DFT results

cristobalite-type boron arsenate was studied in diffusion Monte Carlo on cohesion (with LDA's fixed nodes), where its cohesive energy by diffusion Monte Carlo equals 5.28 eV per atom.

Within PET-OMat, harmonic, on a structure that the potential relaxed and DFT didn't, AgCu2SbO4 in Pm is found to have a lowest optical phonon at Γ (negative if imaginary) by a learned potential of 8 cm⁻¹, a highest phonon at Γ without the LO shift by a learned potential of 668 cm⁻¹, a lowest phonon among the waves that double the cell (negative if imaginary) by a learned potential of 4 cm⁻¹, a most imaginary phonon (negative, or 0 if there is none) by a learned potential of 0 cm⁻¹, a top of the phonon spectrum by a learned potential of 671 cm⁻¹ and a mean phonon frequency by a learned potential of 297 cm⁻¹.

A (10-12)-oriented surface of Cr3TeSe2 in P63/mmc, no. 194 was studied in r2SCAN+rVV10, where its work function equals 4.59 eV.

La2Zn2BN3 in Cmcm was studied in r2SCAN, where its density equals 6.47 g/cm³, its energy above competing phases equals 142 meV/atom, its cohesive energy equals 4.97 eV/atom and its states at Fermi level equals 0.09 per eV per atom.

Within r2SCAN, yttrium gold oxide (YAu3O6) in P-1, no. 2 (remark: the magnetic order is undecided) is found to have a net magnetic moment of 0.04 μB per atom.

Within r2SCAN+rVV10, Cu3VS3 in C2/m is found to have a volume of 15.4 Å³ per atom.

Nb2Fe intermetallic in Imma, no. 74 was studied in r2SCAN, where its formation energy equals 0.08 eV per atom.

Within r2SCAN, InTiN2 in P3 is found to have a density of 6.09 g/cm³, an energy above competing phases of 116 meV/atom, a cohesive energy of 5.09 eV/atom and a states at Fermi level of 0.24 per eV per atom.